[DFT (LDA)] HfZrO4(110) surface in I41/a, 5.4 Å thick film (remark: doubtful: it includes the strain energy of another functional's geometry): surface energy γ = 2.10 J m-2
[DFT-PBE] ZrN(10-10) surface in P63/mmc, 5.5 Å thick film (remark: doubtful: it includes the strain energy of another functional's geometry): surface energy γ = 1.44 J m-2
[DFT-PBE] Pb2SSe(100) surface in P4/nmm, 8.6 Å thick film (remark: doubtful: it includes the strain energy of another functional's geometry): surface energy γ = 0.22 J m-2
[DFT-PBE] PdSe2 in Pa-3, (010) surface, 6.3 Å film (remark: doubtful: it includes the strain energy of another functional's geometry): surface energy γ = 0.00 J m-2
[PBE+D3(BJ)] Li2CaGeO4 in I-42m, (100) surface, 12.8 Å film (remark: doubtful: it includes the strain energy of another functional's geometry): surface energy γ = 1.30 J m-2
[DFT-r2SCAN] laurionite-type HPbOBr(100) surface, 10.9 Å thick film: surface energy γ = 0.36 J m-2
[DFT-PBEsol] Na2CdSnS4(001) surface in I-42m, 13.1 Å thick film: surface energy γ = 0.74 J m-2
[PET-MAD-S 1.6+D3(BJ) (machine-learned potential)] Na6SbBi(11-20) surface in P-6m2, 8.0 Å thick film: surface energy γ = 0.54 J m-2
[DFT-PBEsol] fcc Ni(111) surface, 16.0 Å thick film: surface energy γ = 2.31 J m-2; vs measured: Ni (Fm-3m): mean surface energy = 1.73 J/m²
[DFT-r2SCAN] Ga3AlIn2N6(10-10) surface in P31m, 14.8 Å thick film (remark: doubtful: it includes the strain energy of another functional's geometry): surface energy γ = 1.66 J m-2
[PBEsol+D3(BJ)] HgZnSeTe(11-20) surface in P3m1, 8.6 Å thick film (remark: doubtful: it includes the strain energy of another functional's geometry): surface energy γ = 0.44 J m-2
[WC] ScAg2Al(110) surface in Fm-3m, 9.2 Å thick film (remark: doubtful: it includes the strain energy of another functional's geometry): surface energy γ = 1.35 J m-2
[DFT-r2SCAN] Pd4Se(001) surface in P-421c, 5.6 Å thick film (remark: doubtful: it includes the strain energy of another functional's geometry): surface energy γ = 1.03 J m-2
[DFT-PBE] Li3Ga2AlO6(100) surface in C2/m, 12.9 Å thick film (remark: doubtful: it includes the strain energy of another functional's geometry): surface energy γ = 1.64 J m-2
[DFT-PBE] Pt2GeSi in P21/m, (010) surface, 7.4 Å film: surface energy γ = 1.23 J m-2
[DFT-PBEsol] AlBNP(11-20) surface in P3m1, 9.5 Å thick film (remark: doubtful: it includes the strain energy of another functional's geometry): surface energy γ = 1.41 J m-2